HSE06 + spin-orbit coupling predicts that positive charge carriers (holes) in johachidolite AlCaB3O7 has a S (600 K, doping 1e+18 cm⁻³) of 800 μV K⁻¹, a S (600 K, doping 1e+19 cm⁻³) of 602 μV K⁻¹, a S (600 K, doping 1e+20 cm⁻³) of 404 μV K⁻¹ and a S (600 K, doping 1e+21 cm⁻³) of 204 μV K⁻¹. r2SCAN + spin-orbit coupling gives holes in Li3TaO4 (space group P2/c) a S (600 K, doping 1e+18 cm⁻³) of 815 μV K⁻¹, a S (600 K, doping 1e+19 cm⁻³) of 616 μV K⁻¹, a S (600 K, doping 1e+20 cm⁻³) of 419 μV K⁻¹ and a S (600 K, doping 1e+21 cm⁻³) of 227 μV K⁻¹. HSE06 + spin-orbit coupling gives free carriers (electrons) in AgGaTe2 (silver gallium ditelluride) (space group #115) a S (600 K, doping 1e+18 cm⁻³) of -306 μV K⁻¹, a S (600 K, doping 1e+19 cm⁻³) of -190 μV K⁻¹ and a S (600 K, doping 1e+20 cm⁻³) of -98 μV K⁻¹. r2SCAN + spin-orbit coupling gives free carriers (electrons) in Rh2GaBiS6 (space group #11) (remark: The undoped crystal's own electrons and holes change the coefficient by 10 μV/K or more up to 10¹⁸ per cm³ at 600 K and up to 10¹⁹ at 900 K, and the second set's often at heavier doping and lower temperature too. Those values hang on the gap, and on giving electrons and holes the same relaxation time. r2SCAN usually makes a gap too narrow. HSE06 gives these bands a gap of 1.55 eV) a S (600 K, doping 1e+18 cm⁻³) of -663 μV K⁻¹, a S (600 K, doping 1e+19 cm⁻³) of -477 μV K⁻¹, a S (600 K, doping 1e+20 cm⁻³) of -280 μV K⁻¹ and a S (600 K, doping 1e+21 cm⁻³) of -101 μV K⁻¹. HSE06 + spin-orbit coupling predicts that electrons in C4H12N12Na2O6 (space group C2/m) (remark: The electrons are so heavy that they may hop rather than move in bands, which the calculation assumes) has a S (600 K, doping 1e+18 cm⁻³) of -755 μV K⁻¹, a S (600 K, doping 1e+19 cm⁻³) of -557 μV K⁻¹, a S (600 K, doping 1e+20 cm⁻³) of -357 μV K⁻¹ and a S (600 K, doping 1e+21 cm⁻³) of -144 μV K⁻¹. HSE06 + spin-orbit coupling predicts that positive charge carriers (holes) in ilmenite-type TlSbO3 has a S (600 K, doping 1e+18 cm⁻³) of 547 μV K⁻¹, a S (600 K, doping 1e+19 cm⁻³) of 350 μV K⁻¹, a S (600 K, doping 1e+20 cm⁻³) of 169 μV K⁻¹ and a S (600 K, doping 1e+21 cm⁻³) of 73 μV K⁻¹. HSE06 + spin-orbit coupling gives holes in ZnMoO4 (space group P-1) (remark: The holes are so heavy that they may hop rather than move in bands, which the calculation assumes) a S (600 K, doping 1e+18 cm⁻³) of 789 μV K⁻¹, a S (600 K, doping 1e+19 cm⁻³) of 591 μV K⁻¹, a S (600 K, doping 1e+20 cm⁻³) of 392 μV K⁻¹ and a S (600 K, doping 1e+21 cm⁻³) of 195 μV K⁻¹. HSE06 + spin-orbit coupling gives free carriers (electrons) in BiInPd2Hf2 (space group #122) a S (600 K, doping 1e+18 cm⁻³) of -258 μV K⁻¹, a S (600 K, doping 1e+19 cm⁻³) of -398 μV K⁻¹, a S (600 K, doping 1e+20 cm⁻³) of -222 μV K⁻¹ and a S (600 K, doping 1e+21 cm⁻³) of -74 μV K⁻¹. r2SCAN + spin-orbit coupling gives free carriers (electrons) in Li2TeO3 (lithium tellurite) (space group #15) a S (600 K, doping 1e+18 cm⁻³) of -688 μV K⁻¹, a S (600 K, doping 1e+19 cm⁻³) of -489 μV K⁻¹, a S (600 K, doping 1e+20 cm⁻³) of -291 μV K⁻¹ and a S (600 K, doping 1e+21 cm⁻³) of -95 μV K⁻¹. r2SCAN + spin-orbit coupling gives free carriers (electrons) in Rb2C2O4 (dirubidium oxalate) (space group #55) a S (600 K, doping 1e+18 cm⁻³) of -652 μV K⁻¹, a S (600 K, doping 1e+19 cm⁻³) of -454 μV K⁻¹, a S (600 K, doping 1e+20 cm⁻³) of -261 μV K⁻¹ and a S (600 K, doping 1e+21 cm⁻³) of -102 μV K⁻¹. HSE06 + spin-orbit coupling gives positive charge carriers (holes) in rhombohedral aluminium carbide (space group #166) a S (600 K, doping 1e+18 cm⁻³) of 730 μV K⁻¹, a S (600 K, doping 1e+19 cm⁻³) of 532 μV K⁻¹, a S (600 K, doping 1e+20 cm⁻³) of 334 μV K⁻¹ and a S (600 K, doping 1e+21 cm⁻³) of 139 μV K⁻¹. r2SCAN + spin-orbit coupling gives holes in WMo3Se4S4 (space group P3m1) (remark: The undoped crystal's own electrons and holes change the coefficient by 10 μV/K or more up to 10¹⁸ per cm³ at 600 K and up to 10¹⁹ at 900 K, and the second set's often at heavier doping and lower temperature too. Those values hang on the gap, and on giving electrons and holes the same relaxation time. r2SCAN usually makes a gap too narrow. HSE06 gives these bands a gap of 0.90 eV) a S (600 K, doping 1e+18 cm⁻³) of 500 μV K⁻¹, a S (600 K, doping 1e+19 cm⁻³) of 380 μV K⁻¹, a S (600 K, doping 1e+20 cm⁻³) of 205 μV K⁻¹ and a S (600 K, doping 1e+21 cm⁻³) of 85 μV K⁻¹. r2SCAN + spin-orbit coupling predicts that free carriers (electrons) in HfCaGe2O7 (space group #5) has a S (600 K, doping 1e+18 cm⁻³) of -485 μV K⁻¹, a S (600 K, doping 1e+19 cm⁻³) of -290 μV K⁻¹ and a S (600 K, doping 1e+20 cm⁻³) of -118 μV K⁻¹. HSE06 + spin-orbit coupling gives free carriers (electrons) in SnTe2S6 (space group #12) a S (600 K, doping 1e+18 cm⁻³) of -487 μV K⁻¹, a S (600 K, doping 1e+19 cm⁻³) of -294 μV K⁻¹, a S (600 K, doping 1e+20 cm⁻³) of -142 μV K⁻¹ and a S (600 K, doping 1e+21 cm⁻³) of -64 μV K⁻¹. HSE06 + spin-orbit coupling gives free carriers (electrons) in CuSbAs2 (space group #122) a S (600 K, doping 1e+18 cm⁻³) of -15 μV K⁻¹, a S (600 K, doping 1e+19 cm⁻³) of -41 μV K⁻¹, a S (600 K, doping 1e+20 cm⁻³) of -138 μV K⁻¹ and a S (600 K, doping 1e+21 cm⁻³) of -71 μV K⁻¹. HSE06 + spin-orbit coupling gives positive charge carriers (holes) in Sc2ZnS4 (space group #227) a S (600 K, doping 1e+18 cm⁻³) of 639 μV K⁻¹, a S (600 K, doping 1e+19 cm⁻³) of 442 μV K⁻¹, a S (600 K, doping 1e+20 cm⁻³) of 253 μV K⁻¹ and a S (600 K, doping 1e+21 cm⁻³) of 101 μV K⁻¹. r2SCAN + spin-orbit coupling predicts that free carriers (electrons) in TaLaSr2O6 (space group #14) has a S (600 K, doping 1e+18 cm⁻³) of -632 μV K⁻¹, a S (600 K, doping 1e+19 cm⁻³) of -436 μV K⁻¹, a S (600 K, doping 1e+20 cm⁻³) of -256 μV K⁻¹ and a S (600 K, doping 1e+21 cm⁻³) of -136 μV K⁻¹. HSE06 + spin-orbit coupling predicts that holes in Zn3MoN4 (space group Pmn21) has a S (600 K, doping 1e+18 cm⁻³) of 649 μV K⁻¹, a S (600 K, doping 1e+19 cm⁻³) of 451 μV K⁻¹, a S (600 K, doping 1e+20 cm⁻³) of 263 μV K⁻¹ and a S (600 K, doping 1e+21 cm⁻³) of 124 μV K⁻¹. HSE06 + spin-orbit coupling gives electrons in Sn3As4 (space group P-43m) a S (600 K, doping 1e+18 cm⁻³) of -536 μV K⁻¹, a S (600 K, doping 1e+19 cm⁻³) of -342 μV K⁻¹, a S (600 K, doping 1e+20 cm⁻³) of -171 μV K⁻¹ and a S (600 K, doping 1e+21 cm⁻³) of -66 μV K⁻¹. HSE06 + spin-orbit coupling gives positive charge carriers (holes) in InCdPSe (space group #160) a S (600 K, doping 1e+18 cm⁻³) of 594 μV K⁻¹, a S (600 K, doping 1e+19 cm⁻³) of 398 μV K⁻¹, a S (600 K, doping 1e+20 cm⁻³) of 220 μV K⁻¹ and a S (600 K, doping 1e+21 cm⁻³) of 92 μV K⁻¹. r2SCAN + spin-orbit coupling predicts that free carriers (electrons) in LiSiBO4 (space group #82) has a S (600 K, doping 1e+18 cm⁻³) of -511 μV K⁻¹, a S (600 K, doping 1e+19 cm⁻³) of -315 μV K⁻¹ and a S (600 K, doping 1e+20 cm⁻³) of -137 μV K⁻¹. HSE06 + spin-orbit coupling predicts that positive charge carriers (holes) in Ag2BaGeSe3S (space group #1) has a S (600 K, doping 1e+18 cm⁻³) of 465 μV K⁻¹, a S (600 K, doping 1e+19 cm⁻³) of 271 μV K⁻¹ and a S (600 K, doping 1e+20 cm⁻³) of 106 μV K⁻¹. r2SCAN + spin-orbit coupling gives holes in RbLiCrO4 (space group P31c) a S (600 K, doping 1e+18 cm⁻³) of 823 μV K⁻¹, a S (600 K, doping 1e+19 cm⁻³) of 625 μV K⁻¹, a S (600 K, doping 1e+20 cm⁻³) of 426 μV K⁻¹ and a S (600 K, doping 1e+21 cm⁻³) of 229 μV K⁻¹. r2SCAN + spin-orbit coupling predicts that positive charge carriers (holes) in Nb2Cs5S4Cl9 (space group #71) has a S (600 K, doping 1e+18 cm⁻³) of 690 μV K⁻¹, a S (600 K, doping 1e+19 cm⁻³) of 491 μV K⁻¹, a S (600 K, doping 1e+20 cm⁻³) of 291 μV K⁻¹ and a S (600 K, doping 1e+21 cm⁻³) of 70 μV K⁻¹.